First-principles data

According to r²SCAN, nickel at the calcium position in Ca1 F2 (Fm-3m) (remark: this charge state isn't settled) has a distance from the Ni atom to its nearest neighbour, F (charge +2) of 1.80 Å, a displacement of the Ni atom from the lattice site (charge +2) of 0.00 Å, a distance from the Ni atom to its nearest neighbour, F (charge +1) of 2.12 Å, a displacement of the Ni atom from the lattice site (charge +1) of 0.00 Å, a distance from the Ni atom to its nearest neighbour, F (charge 0) of 2.10 Å and a displacement of the Ni atom from the lattice site (charge 0) of 0.00 Å.